Calculated properties

Compound	Symmetry	Case	Functional	Remark	Result
Ta<sub>2</sub>ScSr<sub>3</sub>O<sub>9</sub>	P-3m1, #164	potassium at the strontium position (K<sub>Sr</sub>) (site 2 of 2), site fraction 1/6	r2SCAN+SOC	-	DOS near E<sub>F</sub> (about ±0.4 eV) 0.148 states/eV per atom
RuN2	Pnnm	Br substituting for N, 1 in 16	r2SCAN meta-GGA	-	DOS near E<sub>F</sub> (about ±0.4 eV) 0.402 states/eV per atom
ZnSnSe<sub>2</sub>	Pmmn, #59	neutral oxygen interstitial (O<sub>i</sub>), 32-atom supercell, elemental reference states	DFT (PBEsol)	-	formation energy E<sub>f</sub> -0.8 eV
W4MoSi10	C2/m	(100) surface, 8.3 Å film	HSE06 hybrid DFT	doubtful: it includes the strain energy of another functional's geometry	surface energy 2.8 J m⁻²